DFT results

formula, symmetry, system, functional, calculated band gap [eV]
rhombohedral SrAg4As2, R-3m, "(10-11) surface, thickness t = 7.9 Å", DFT (PBE), 0.0